DFT results

With HSEsol, we obtain for Ca3PbSe4 (Pmmm) an ε_∞ of 6.85, a frequency of the softest optical mode at the Brillouin-zone center of 55 1/cm and an ω_max(Γ) with LO–TO splitting of 255 1/cm.
With r2SCAN, we obtain for AgAuSe₂ (P2₁/c) a volume of 22.9 A^3/atom.
Calculations on ScInTe₃ (R3m) with r2SCAN+rVV10 yield an exfoliation energy per unit area of 22.8 meV Å⁻².
With HSE06, we obtain for PbTa₂O₆ (C2/c) a calculated smallest direct band-gap energy E_g,dir of 4.49 eV, a calculated E_g^SOC of 4.40 eV, a mass per unit volume of 9.28 g/cc and an E_compound − E_competing phases of 12 meV per atom.